DFT results

Formula & Symmetry & Case & Functional & Remark & Formation enthalpy [eV] \\
\hline
AlAsIn$_{2}$Sb$_{2}$ & Pm & neutral antisite In on the Al sublattice (next to 2 As and 2 Sb), 24-site supercell, all Δμ = 0 relative to the elemental phases & DFT-PBEsol & doubtful: it includes the strain energy of another functional's geometry & 0.17 \\
Zr3Co2PdAl3 & P31m & neutral Al-on-Co antisite, 27-atom cell, from the pure elements & DFT-HSE06 & doubtful: it includes the strain energy of another functional's geometry & -0.66 \\
C$_{3}$Hf$_{2}$N$_{4}$Zr$_{5}$ & Cm & neutral Zr vacancy (site 1 of 5), 42-site supercell, all Δμ = 0 relative to the elemental phases & DFT-r2SCAN & - & 7.83 \\
V2MoFe & P4/mmm & neutral C interstitial, 32-atom cell, from the pure elements & MACE-MPA-0 (machine-learned potential) & - & -0.39 \\
Ge$_{5}$Si$_{3}$Sn$_{4}$ & P3m1 & neutral antisite Sn on the Si sublattice (site 1 of 3), 36-site supercell, all Δμ = 0 relative to the elemental phases & PET-OMat-S (machine-learned potential) & - & 0.15 \\
Pb$_{7}$S$_{5}$SeTe & Imm2 & neutral Pb vacancy (site 2 of 7), 28-site supercell, all Δμ = 0 relative to the elemental phases & SOGGA & doubtful: it includes the strain energy of another functional's geometry & 2.23 \\
As$_{3}$SSc$_{4}$ & Cmmm & neutral S vacancy, 32-site supercell, all Δμ = 0 relative to the elemental phases & DFT-r2SCAN & - & 4.83 \\
AlMgRh$_{2}$ & Fm-3m & neutral Mg vacancy, 32-site supercell, all Δμ = 0 relative to the elemental phases & MACE-MPA-0 (machine-learned potential) & - & 2.69 \\
Au$_{2}$Cu$_{3}$Pt$_{2}$ & P-1 & neutral antisite Pt on the Au sublattice, 28-site supercell, all Δμ = 0 relative to the elemental phases & SOGGA & doubtful: it includes the strain energy of another functional's geometry & -0.05 \\
CSn & P3m1 & neutral native Sn interstitial, 30-atom host supercell, C-rich regime & DFT-PBEsol & - & 5.97 \\
layered antiperovskite Br$_{3}$Li$_{7}$O$_{2}$ & I4/mmm & neutral Br vacancy (12-fold site), 24-site supercell, all Δμ = 0 relative to the elemental phases & DFT-r2SCAN & - & 4.32 \\
Rb2KAs & P63/mmc & neutral H interstitial, 32-atom cell, from the pure elements & r2SCAN+SOC & doubtful: it includes the strain energy of another functional's geometry & 0.31 \\
La$_{2}$PdSi$_{3}$ & Fmmm & neutral antisite Si on the Pd sublattice, 24-site supercell, all Δμ = 0 relative to the elemental phases & SevenNet-0 (machine-learned potential) & - & 1.29 \\
Pd$_{2}$W & Immm & neutral W vacancy, 27-atom host supercell, Pd-rich regime & r2SCAN+rVV10 & - & 1.74 \\
CaF2 & P-62m & neutral H interstitial, 27-atom cell, F-rich & r2SCAN+D3(BJ) & - & 3.13 \\
In5Al3P3As5 & Pm & neutral P vacancy (next to 1 Al and 3 In), 32-atom cell, from the pure elements & PET-OMat-S+D3(BJ) (machine-learned potential) & - & 2.29 \\
orthorhombic BaCu$_{2}$S$_{2}$ & - & neutral Ba vacancy, 40-site supercell, all Δμ = 0 relative to the elemental phases & DFT-r2SCAN & - & 4.50 \\
Nb$_{2}$O$_{6}$V & P4$_{2}$/mnm & neutral Nb vacancy, 36-site supercell, all Δμ = 0 relative to the elemental phases & DFT-HSE06 & not the ground state; doubtful: it includes the strain energy of another functional's geometry & 4.55 \\
Ba6S5Te & C2/m & neutral S vacancy (site 3 of 3), 36-atom cell, from the pure elements & PET-OMat-S (machine-learned potential) & - & 4.31 \\
Ti4SiC2Sb & P-6m2 & neutral Sb vacancy, 32-atom cell, from the pure elements & DFT-HSE06 & doubtful: it includes the strain energy of another functional's geometry & 0.66 \\
Ti6CoSe2 & P31m & neutral Co-on-Se antisite, 27-atom cell, from the pure elements & DFT-PBEsol & - & 2.73 \\
CaPd6In6 & C2/m & neutral Pd vacancy (site 1 of 2), 26-atom cell, from the pure elements & r2SCAN+SOC & doubtful: it includes the strain energy of another functional's geometry & 1.51 \\
Mo3ReS6Se2 & Pmm2 & neutral S-site vacancy (V_S) (next to 2 Mo and 1 Re), 24-atom supercell, elemental reference states & rev-vdW-DF2 & - & 2.06 \\
TiNbCo4 & C2/m & neutral N interstitial, 36-atom cell, from the pure elements & DFT-HSE06 & doubtful: it includes the strain energy of another functional's geometry & -1.04 \\